First-principles data

At the r²SCAN level, Sc2GeO2 in I4/mmm shows a D(E) averaged from about 0.2 eV below to about 0.2 eV above EF of 0.251 states/eV per atom.
At the r²SCAN level, VS2H in No. 160 (on the lattice of NbS2H) shows a calculated min. direct gap of 1.243 eV.